Simulation summary

[dielectric-dependent PBE0] film of a-SiO₁.₂₂N₀.₅₂ on 4H-SiC (remark: a learned potential made the glass): calculated energy gap of the insulator = 6.58 eV